Calculated properties

crystal	space group	system	functional	remark	result
HfO2 in the tetragonal P42/nmc phase with 6.25% calcium and 12.5% tantalum substitution on the cation sublattice	-	0 GPa, Hf26Ta4Ca2O64 quasirandom supercell, single configuration	DFT-LDA	not checked against measurements; the tetragonal cell is distorted, and is tetragonal only on average	mean optical permittivity 5.25
amorphous ternary oxide containing indium and gallium in a mole ratio of 1 to 1	-	hydroxyl's H at interstitial H (charge +1)	LAK on r2SCAN geometries	such values missed their lab check, which had only other elements; a learned potential made the glass; some sites include a lasting rearrangement of the glass	size of the quadrupole coupling C_Q of ²H (mean over the 5 sites where its O is bonded to 3 In) 0.232 MHz; size of the quadrupole coupling C_Q of ²H (mean over the 9 sites where its O is bonded to 1 In and 1 Ga) 0.211 MHz
Zn4SeS3	#215	iridium at the zinc position, ordered compound, μ_i set to the pure elements	HSE06 hybrid DFT	a hybrid suits this metal reservoir poorly; not checked against measurements	formation energy with Fermi level in mid gap 3.40 eV; most stable charge with Fermi level in mid gap 0.00 e; formation energy with Fermi level at valence band top (charge +2) 2.19 eV; formation energy with Fermi level at valence band top (charge +1) 2.49 eV; formation energy with Fermi level at valence band top (charge 0) 3.40 eV; formation energy with Fermi level at valence band top (charge -1) 5.76 eV
NiSi2	Fm-3m	added Ge atom, having taken the site of one Si, which it pushed off	PBEsol + defect scattering theory	not checked against measurements; the real crystal may never be dilute in its defects; less reliable, as a host atom has left its site	residual resistivity in the dilute limit 23.9 μΩ cm per at.%
a-In–Ga–Zn–O with cation ratio In:Ga:Zn = 2:1:3	-	O atom (bonded to 2 In, 1 Ga and 1 Zn at 1.87 to 2.36 Å), pristine structure from quench run 4	r2SCAN with semicore states	such values missed their lab check; a learned potential made the glass	quadrupole coupling C_Q of ¹⁷O 3.05 MHz
NiCl2 adsorbate on delta-Ni2Si(100) indexed with b < a < c, Ni termination, precovered with CH3 at 7.6 nm⁻²	-	lateral cell area: 1.05 nm²	r2SCAN+rVV10//rev-vdW-DF2	the same calculation in rev-vdW-DF2 missed its lab check on clean surfaces; the search may have missed a lower arrangement of the layer	adsorption energy (negative if bound) -1.33 eV; change in adsorption energy from the clean surface (positive if weaker) 2.37 eV
gaseous Ir(EtCp)(C2H4)2	-	name: (ethylcyclopentadienyl)bis(ethylene)iridium	G0W0@ωB97X-D3(BJ)//ωB97X-D3(BJ)	not checked against measurements	binding energy of occupied level 7 (counted from the highest, with levels of like energy grouped) 10.5 eV; binding energy of occupied level 8 (counted from the highest, with levels of like energy grouped) 10.6 eV; binding energy of occupied level 9 (counted from the highest, with levels of like energy grouped) 11.8 eV; binding energy of occupied level 10 (counted from the highest, with levels of like energy grouped) 12.5 eV; binding energy of occupied level 11 (counted from the highest, with levels of like energy grouped) 12.9 eV; binding energy of occupied level 12 (counted from the highest, with levels of like energy grouped) 13.5 eV
Ir(111) slab with a p(2×2) array of O adatoms in threefold fcc positions (¼ monolayer)	-	Cl atom (bonded to Nb, and to Ir of the surface; one of 2 alike) of intact adsorbed NbCl5, θ = 0.98 nm⁻²	r2SCAN on r2SCAN+rVV10 geometries	partly dissociated, with a bond stretched by over 18%; at best metastable, as a reacted form is lower; a bond of the surface opens	Bader charge of Cl (ground state) -0.45 e; Bader charge of Cl (with the core hole, counting its charge) 0.03 e; adsorbate's gain of Bader electrons with the core hole (which overstates the charge transfer) 0.59; range of the initial-state Cl 2p3/2 shifts over the like atoms (highest less lowest) 0.08 eV
aqueous conversion of [Y(SO4)2(H2O)7]⁻ (capped square antiprismatic, singlet, ligand bound by 2 sulfuryl O) to [Y(SO4)2(H2O)5]⁻ (capped trigonal prismatic, singlet, ligand bound by 2 sulfuryl O)	-	balanced by liquid water; ligand, in any protonation state: sulfate	r2SCAN-D4/SMD//B3LYP-D4 with no outer waters	not checked against measurements	standard Gibbs energy change at 25 °C -10.0 kJ/mol
solid B3S3Br3 (SMILES BrB1SB(Br)SB(Br)S1)	-	molecular crystal, space group P21/c, 4 formula units per primitive cell	rev-vdW-DF2	this method missed its lab check on differences between like compounds; this functional's sublimation energies depend on the pseudopotentials	static sublimation energy (no vibrations) 96.5 kJ/mol; sublimation enthalpy at 298 K 91.9 kJ/mol; energy to separate the crystal into unrelaxed molecules 96.7 kJ/mol; energy change of a free molecule on relaxing from its shape in the crystal -0.2 kJ/mol
a free-standing (10-11) film of 6 cation layers cut from hexagonal (P-3m1) La2O3	-	indexed on a 3.9 × 3.9 × 6.1 Å cell, 2×1 cell, with 3 H2O taken up on each face per 55 Å² cell	r2SCAN+rVV10	the same calculation in HSE06 missed its lab check; sensitive to the arrangement of H; the k-mesh can miss a band edge	ionisation energy (from the bulk band edge, mean of both faces) 5.36 eV
a free-standing (0001) film of 7 cation layers cut from wurtzite (P63mc) ZnO	-	2×2 cell, with 2 × (OH⁻ added on the positive face and H⁺ added on the negative face), doped with 2 N for O and 1 O vacancy per 36 Å² cell, dopants in the middle layers	r2SCAN+rVV10	not checked against measurements	mean change on doping in the bond vectors of cation layer 1 (counted from the polarization's positive face) 0.01 Å; mean change on doping in the bond vectors of cation layer 2 (counted from the polarization's positive face) 0.01 Å; mean change on doping in the bond vectors of cation layer 3 (counted from the polarization's positive face) 0.03 Å; mean change on doping in the bond vectors of cation layer 4 (counted from the polarization's positive face) 0.74 Å; mean change on doping in the bond vectors of cation layer 5 (counted from the polarization's positive face) 0.33 Å; mean change on doping in the bond vectors of cation layer 6 (counted from the polarization's positive face) 0.05 Å
Ga2O3 (amorphous)	-	O atom (bonded to 3 Ga at 1.84 to 1.88 Å), pristine structure from quench run 7	LAK on r2SCAN geometries	such values missed their lab check; a learned potential made the glass	quadrupole coupling C_Q of ¹⁷O 5.36 MHz
hydroxylated monoclinic HfO2(-111), with 2.3 terminal OH and 2.3 bridging OH per nm²	-	C atom (in C9H17HfN2O3; bonded to H, 2 C and Hf; C-C 1.38 to 1.42 Å, C-Hf 2.52 Å) of the adsorbed product of the step O-Hf(C5H5)(NMe2)2* + O3 → O-Hf(NMe2)2(C5H5O3)* (earlier: HfCp(NMe2)3 binds at O-H and loses NMe2 as HNMe2), coverage 0.76 per nm²	r2SCAN ΔSCF on r2SCAN+rVV10 geometries	not checked against measurements; the product may have lower forms	core-level C 1s binding-energy shift (relative to C bonded to H, 2 C and Hf in gaseous HfCp(NMe2)3) 0.10 eV
a-In–Ga–Zn–O with cation ratio In:Ga:Zn = 3:2:1	-	O atom (bonded to 3 In and 1 Zn; 3.91 Å from the defect) at an O vacancy holding two H (charge +2; as one H on metal and a hydroxyl; the missing O was bonded to 3 In and 1 Ga; nearest metals In at 2.1 Å, In at 2.2 Å, Ga at 2.4 Å, In at 2.4 Å and Ga at 3.7 Å)	r2SCAN meta-GGA	not checked against measurements; a learned potential made the glass; without the cell's charged background, about 0.2 eV higher per unit of positive charge; with the core hole its sign may differ	initial-state O 1s binding-energy shift (relative to its element's mean in the defect-free film) -0.28 eV; initial-state O 1s binding-energy shift (relative to the same atom without the defect) 0.17 eV
gas-phase dissociative ionization e⁻ + La(SiMe3)Cl2 → La(SiMe3)Cl + Cl⁺ + 2 e⁻	-	-	r2SCAN-D4//ωB97X-D3(BJ)	not checked against measurements	thermochemical threshold energy at 0 K 18.47 eV